Computed values

Formula & Symmetry & System & Method & Remark & Result \\
\hline
RbH2PO3 & P21/c, #14 & barium at the rubidium position (Ba_{Rb}), site 4e at 0.05 0.02 0.23, in equilibrium with the phases into which the crystal would decompose & r2SCAN with HSE06 band edges & - & formation energy at the VBM for charge state +1 -3.31 eV; formation energy at the VBM for charge state 0 1.96 eV; formation energy at the VBM for charge state -1 8.47 eV \\
yttrium aluminum garnet (Y3Al5O12) & - & titanium at the aluminum position (Ti_{Al}), site 16a at 0 0 0 & DD-RSH-CAM & - & emission FWHM at room temperature for hole capture in charge state 0 0.80 eV \\
Ge(TeO3)2 (001) surface & P21/c, #14 & a half-occupied layer of O termination above a half-occupied layer of Ge, a half-occupied layer of O and O & r2SCAN & - & energy of occupied surface states above the valence band maximum 0.79 eV; onset of empty surface states below the bulk CB edge 0.81 eV; directionally averaged tensile surface stress -0.2 N/m \\
K3AlP2 & P-1, #2 & sulfur at the phosphorus position (S_{P}), site 2i at 0.41 0.41 0.96 & r2SCAN+rVV10 with HSE06 band edges & further charges may be stable & zero-phonon line for hole capture in charge state 0 1.25 eV; Franck–Condon shift for hole capture at charge 0 0.66 eV; average phonon energy ⟨ħω⟩ for hole trapping at a defect of charge 0 25 meV; lower-bound Huang-Rhys factor for capture of a hole by the defect with charge 0 26.9; classical hole capture barrier (q = 0) 0.13 eV; peak emission energy Eem for hole capture at charge 0 (if radiative) 0.59 eV \\
bixbyite In2O3 & Ia-3 & Mo on In's site, site 24d at 0.28 0 0.25 & HSE06 & further charges may be stable & zero-phonon line for hole capture in charge state +2 1.59 eV; Franck–Condon shift for hole capture at charge +2 0.96 eV; average phonon energy ⟨ħω⟩ for hole trapping at a defect of charge +2 72 meV; lower-bound Huang-Rhys factor for capture of a hole by the defect with charge +2 13.4; classical hole capture barrier (q = +2) 0.10 eV \\
CoGa0.233Zr0.767 & Pm-3m, #221 & configurationally random alloy & r2SCAN & - & site-averaged size of the atomic-sphere spin moment on cobalt 1.27 μ_B; site-averaged size of the atomic-sphere spin moment on zirconium 0.23 μ_B \\
K6Na3GaSb4 & P63/mmc, #194 & barium at the potassium position (Ba_{K}), in the growth that favours it most & r2SCAN+rVV10 with HSE06 band edges & further charges may be stable & formation energy at the VBM for charge state +1 -0.27 eV; formation energy at the VBM for charge state -1 2.33 eV; formation energy at the VBM for charge state -2 4.00 eV \\
Pd2CrO6 & P-1, #2 & - & r2SCAN+rVV10 & - & E_exf 24.2 meV Å⁻²; layer exfoliation energy (ΔE_exf) 63 meV per atom; exfoliation energy from a more stable stacking 24.5 meV Å⁻²; single-layer ionisation potential 7.81 eV \\